wolframite-type zinc tungsten oxide, La dopant on a W site, 1/4 substitution by HSE (remark: doubtful) → calculated largest spacing between adjacent energy levels near the Fermi level 1.805 eV
Al₂Si₂S₅O in No. 8 by GGA-PBEsol → orientationally averaged electronic relative permittivity εr,∞ 6.678, long-wavelength refractive index n∞ averaged over polarisation directions 2.584
LaInO in No. 129 by r²SCAN (remark: doubtful) → DOS near EF (about ±0.2 eV) 0.434 states/eV per atom
CuAg₃Cd₂Ge₂Se₄Te₄ in No. 1 by GGA-PBEsol → formation energy referenced to the C2 phases of Ag₂CdGeSe₂Te₂ and Cu₂CdGeSe₂Te₂ 2.263 meV per atom